a free-standing (001) film of 4 cation layers cut from monoclinic (P21/c) ZrO2, with 2 H2O taken up on each face per 27 Å² cell by LDA on r²SCAN+rVV10 geometries (remark: not checked against measurements; sensitive to the arrangement of H) → magnitude of the difference between its faces' vacuum levels 0.00 eV
freestanding (100)-oriented HfO2 thin film 6 cation layers thick, cut from the ferroelectric orthorhombic Pca2_1 phase, c-axis polarization, 1 HCl added to each side of the slab, in-plane cell area 25 Å² by r²SCAN on r²SCAN+rVV10 geometries (remark: not checked against measurements; sensitive to the arrangement of H) → magnitude of the difference between its faces' vacuum levels 0.00 eV